Computed values

Compound & Case & Method & Remark & Transition-state level, with the zero of energy at the separated reactants [eV] \\
\hline
amorphous SiO$_2$ surface bearing 4.1 OH groups per nm² & reaction O-H* + HfCp2Cl2 → O-Hf(C5H5)Cl2* + CpH (HfCp2Cl2 = dichlorobis(cyclopentadienyl)hafnium), 1.45 nm² cell & HSE06-D3(BJ)//r2SCAN+rVV10 & r2SCAN+rVV10 missed its lab check on barriers; a higher saddle may lie on the way; one patch of a glass that a learned potential made; the slab has a lower form & 0.12 \\